Calculated properties

tetragonal YScInN3 [I4mm], (100) biaxial strain, ε = +1% by PET-OMAD-S (machine-learned potential) → cell volume per atom 12.9 A^3/atom
trigonal ordered Mg0.5Hg0.5Se [P3m1] by HSE06@PBE → theoretical VBM–CBM gap 0.98 eV
zincblende Si0.5Sn0.5 by PBE → G_VRH 37.26 GPa, Young's modulus (Voigt–Reuss–Hill average) 91.31 GPa, elastic modulus C11 91.55 GPa, elastic modulus C12 37.35 GPa, elastic modulus C44 46.11 GPa
cubic Rb2TeBr6 by PBE → G_VRH 4.53 GPa, Young's modulus (Voigt–Reuss–Hill average) 11.64 GPa, elastic modulus C11 13.83 GPa, elastic modulus C12 6.59 GPa, elastic modulus C44 5.27 GPa